| Formula | Symmetry | Case | Method | Remark | Result |
|---|---|---|---|---|---|
| Rh3Bi2Se2 | C2/m | P substituting for Se, 25% P | HSE06 hybrid DFT | doubtful: this method may have relaxed the cell to another structure than the given one | mean density of states in a window of roughly ±0.4 eV centred on E<sub>F</sub> 0.340 states/eV per atom |
| La<sub>8</sub>Sn<sub>5</sub>Te | #82 | neutral tin antisite on the lanthanum site (site 1 of 2), 28 atoms per supercell | HSE06 hybrid DFT | - | mean density of states in a window of roughly ±0.4 eV centred on E<sub>F</sub> 0.553 states/eV per atom |
| CoAuAgSn<sub>2</sub> | #156 | neutral gold vacancy defect, 30 atoms per supercell | DFT-LDA | - | mean density of states in a window of roughly ±0.4 eV centred on E<sub>F</sub> 0.520 states/eV per atom; highest spin moment of any atom 0.005 μ_B |
| CsCl-type RuSi | Pm-3m | Cu substituting for Ru, 1 in 16 | HSE12s | - | mean density of states in a window of roughly ±0.4 eV centred on E<sub>F</sub> 0.159 states/eV per atom |